formula, system, method, remark, result
the reaction cyclo[CCCHCHCHCH]* + O* → cyclo[CCCCHCHCH]* + OH* on Ir(211), -, harmonic transition-state theory on RPBE//rev-vdW-DF2, "the barrier may be too low, as DFT didn't follow the whole path", "log10 of the forward rate constant in s⁻¹ (200 °C, per site at unit coverages) -4.7; log10 of the forward rate constant in s⁻¹ (300 °C, per site at unit coverages) -1.6; log10 of the forward rate constant in s⁻¹ (400 °C, per site at unit coverages) 0.6; log10 of the backward rate constant in s⁻¹ (300 °C, per site at unit coverages) -1.7"
reaction Ru(CH2CHCHCH2)(PhEt)* → Ru(PhEt)* + CH2CHCHCH2* on Ru(0001), PhEt: ethylbenzene, harmonic transition-state theory on rev-vdW-DF2, this method missed its lab check on barriers; DFT didn't follow the whole path, "log10 of the forward rate constant in s⁻¹ (200 °C) 7.8; log10 of the forward rate constant in s⁻¹ (300 °C) 8.7; log10 of the forward rate constant in s⁻¹ (400 °C) 9.2; log10 of the backward rate constant in s⁻¹ (300 °C, per site at unit coverages) 0.7; log10 of the reaction probability per collision from the gas (300 °C) 0.0"
"surface reaction SiCl3I_ads → SiCl3_ads + I_ads on NiSi(111), Ni/Si termination", -, harmonic transition-state theory on RPBE//rev-vdW-DF2, "the reactant is unbound in this method, so this means little", log10 of the forward rate constant in s⁻¹ (200 °C) 5.8; log10 of the forward rate constant in s⁻¹ (300 °C) 7.0; log10 of the forward rate constant in s⁻¹ (400 °C) 7.8
RhCl₃(a) → RhCl₂(a) + Cl(a) on RhAl(110)-Al/Rh, -, harmonic transition-state theory on r²SCAN+rVV10//rev-vdW-DF2, the same calculation in rev-vdW-DF2 missed its lab check on barriers; it probably has a faster way to split, "log10 of the forward rate constant in s⁻¹ (200 °C) 10.1; log10 of the forward rate constant in s⁻¹ (300 °C) 10.5; log10 of the forward rate constant in s⁻¹ (400 °C) 10.8; log10 of the backward rate constant in s⁻¹ (300 °C, per site at unit coverages) 2.9; log10 of the reaction probability per collision from the gas (300 °C) 0.0"